Calculated properties

OH-terminated amorphous InGaZnO4 (6.9 OH nm⁻²), O atom (bonded to O and Ga of the surface) of adsorbed atomic O, coverage 0.86 per nm² by HSE06 ΔSCF on r2SCAN+rVV10 geometries (remark: not checked against measurements; one small patch, and a learned potential made the glass; the surface is metastable, as it has a lower form; a bond of the surface opens; less sure, as electrons probably drifted into a level that the hole pulls down) -> ΔBE(O 1s) vs. gas-phase H2O (reference O bonded to 2 H) -3.44 eV